Calculated properties

HfZrAsP (#187) by r²SCAN -> formation energy -1.43 eV/atom